First-principles data

Crystal; Space group; System; Functional; Density of states within about 0.2 eV of the Fermi energy [states/eV per atom]; Spin polarization near EF [%]; Highest spin magnetic moment among all atomic sites [μB]
bcc Fe; Im-3m; (111) surface, 11.3 Å film; DFT-PBEsol; 1.148; 19.10; 2.741